Calculated properties

With DFT (r2SCAN), we obtain for Ti(CO3)2 (titanium(IV) carbonate) (R-3, #148) a ρ of 2.65 g/cm^3 and a cohesive energy E_c of 6.04 eV/atom.
With r²SCAN+rVV10, we obtain for intermetallic NbPt2 (Immm, #71) a ρ of 17.06 g/cm^3, a signed distance to the hull of all other phases (positive above) of -46 meV atom⁻¹, a cohesive energy E_c of 7.11 eV/atom and a N(E_F) of 0.52 per eV per atom.
With DFT (r2SCAN), we obtain for calcium rhodium palladium silicide (CaRhPdSi) (Cmcm, #63) a ρ of 6.31 g/cm^3, a signed distance to the hull of all other phases (positive above) of -47 meV atom⁻¹, a cohesive energy E_c of 5.04 eV/atom and a N(E_F) of 0.31 per eV per atom.
With r²SCAN+rVV10, we obtain for gallium aluminum phosphide (GaAl4P5) (Cmc2_1, #36) a ρ of 2.71 g/cm^3, a signed distance to the hull of all other phases (positive above) of 8 meV atom⁻¹ and a cohesive energy E_c of 4.26 eV/atom.
With DFT (r2SCAN), we obtain for Hf7Rh2B11 (P-3m1) a ρ of 11.67 g/cm^3, a signed distance to the hull of all other phases (positive above) of 90 meV atom⁻¹, a cohesive energy E_c of 7.13 eV/atom and a N(E_F) of 0.24 per eV per atom.
Calculations on delafossite cuprous ferrite (R-3m, #166) with DFT (r2SCAN) yield a ρ of 5.55 g/cm^3, a signed distance to the hull of all other phases (positive above) of 32 meV atom⁻¹ and a cohesive energy E_c of 4.78 eV/atom. In the lab, it shows a density of 5.41 g/cm³ (delafossite, natural mineral).
Calculations on BaAg2GeS4 (I-42m, #121) with r²SCAN+rVV10 yield a ρ of 4.95 g/cm^3 and a cohesive energy E_c of 4.05 eV/atom. Experiment gives it a density of 4.93 g/cm³ (tetragonal, calculated from X-ray cell).
With hybrid DFT (HSE06), we obtain for magnesium ruthenium nitride (MgRuN2) (I-42d, #122) a ρ of 5.19 g/cm^3 and a signed distance to the hull of all other phases (positive above) of 300 meV atom⁻¹.
Calculations on strontium calcium silicide (SrCaSi) (Pnma, #62) with DFT (PBEsol) yield a ρ of 2.95 g/cm^3 and a signed distance to the hull of all other phases (positive above) of -17 meV atom⁻¹.
With r²SCAN+rVV10, we obtain for sodium silver fluoride (NaAgF2) (R-3m, #166) a ρ of 5.38 g/cm^3, a signed distance to the hull of all other phases (positive above) of 10 meV atom⁻¹ and a cohesive energy E_c of 3.58 eV/atom.
Calculations on Nb11WB12O (Amm2) (no spin) with DFT (r2SCAN) yield a ρ of 7.98 g/cm^3, a cohesive energy E_c of 7.00 eV/atom and a N(E_F) of 0.266 per eV per atom.
Calculations on lithium mercury gallium telluride (LiHg2GaTe4) (I-4, #82) with r²SCAN+rVV10 yield a ρ of 6.45 g/cm^3, a signed distance to the hull of all other phases (positive above) of 4 meV atom⁻¹ and a cohesive energy E_c of 2.44 eV/atom.